Computed values

GaNbO4 (C2/m) was studied in GGA-PBEsol, where its closest atom–atom distance equals 1.798 Å. monoclinic YInScAlN4 (Cm) was studied in GGA-PBE, where its closest atom–atom distance equals 1.929 Å. Co2GeSi (P21) was studied in GGA-PBE, where its closest atom–atom distance equals 2.326 Å. Ge5STe4 (Cm) was studied in DFT-LDA, where its closest atom–atom distance equals 2.471 Å. monoclinic WMo2AlN4 (Cm) was studied in GGA-PBE, where its closest atom–atom distance equals 1.857 Å. monoclinic Ge4SSeTe2 (Cm) was studied in GGA-PBEsol, where its closest atom–atom distance equals 2.423 Å. α-TiO was studied in GGA-PBEsol, where its closest atom–atom distance equals 1.969 Å. Within GGA-PBEsol, monoclinic Al2AsSb (Cm) is found to have a closest atom–atom distance of 2.572 Å. monoclinic Cr3Se4 (C2/m) was studied in GGA-PBEsol, where its closest atom–atom distance equals 2.464 Å. monoclinic Mg3ZnO4 (C2/m) was studied in GGA-PBEsol, where its closest atom–atom distance equals 2.096 Å. monoclinic Ta3Ge2Si4 (C2) was studied in GGA-PBE, where its closest atom–atom distance equals 2.563 Å. Within GGA-PBE, TaPO (P21/c) is found to have a closest atom–atom distance of 2.002 Å. monoclinic HfTiGe2Si2 (C2) was studied in GGA-PBEsol, where its closest atom–atom distance equals 2.601 Å. Within GGA-PBE, monoclinic W2MoSi6 (C2/m) is found to have a closest atom–atom distance of 2.595 Å. Within GGA-PBEsol, monoclinic La4N3H3 (P2/m) is found to have a closest atom–atom distance of 2.323 Å. Within GGA-PBEsol, monoclinic NaAgO2 (C2/m) is found to have a closest atom–atom distance of 2.002 Å. Within DFT-LDA, ScCu2InO4 (C2/m) is found to have a closest atom–atom distance of 1.797 Å. Within GGA-PBEsol, monoclinic GaAlO3 (C2/m) is found to have a closest atom–atom distance of 1.766 Å. monoclinic Pb5Se3Te2 (C2/m) was studied in GGA-PBEsol, where its closest atom–atom distance equals 3.038 Å. Within GGA-PBE, clinopyroxene MgGeO3 (C2/c) is found to have a closest atom–atom distance of 1.728 Å. Pt2GeSi (P21/m) was studied in GGA-PBE, where its closest atom–atom distance equals 2.424 Å. monoclinic InAlPAs (Pm) was studied in GGA-PBEsol, where its closest atom–atom distance equals 2.377 Å. Within GGA-PBEsol, monoclinic HfZrO4 (P21) is found to have a closest atom–atom distance of 2.030 Å. Within GGA-PBEsol, monoclinic HgZn3S4 (Cm) is found to have a closest atom–atom distance of 2.302 Å. monoclinic Co2Al5 (C2/m) was studied in DFT-LDA, where its closest atom–atom distance equals 2.438 Å. eta2-AlCu was studied in DFT-LDA, where its closest atom–atom distance equals 2.349 Å. Within GGA-PBE, Ga2GeSiO7 (Cm) is found to have a closest atom–atom distance of 1.610 Å. Within GGA-PBEsol, monoclinic Ga2AsN (Cm) is found to have a closest atom–atom distance of 1.932 Å. monoclinic HfSnO4 (P21/m) was studied in GGA-PBEsol, where its closest atom–atom distance equals 2.015 Å. Within r²SCAN, iridarsenite (IrAs2) is found to have a closest atom–atom distance of 2.433 Å. monoclinic TaNbW2 (C2/c) was studied in GGA-PBE, where its closest atom–atom distance equals 2.792 Å. monoclinic Sc4YN5 (C2/m) was studied in r²SCAN, where its closest atom–atom distance equals 2.194 Å.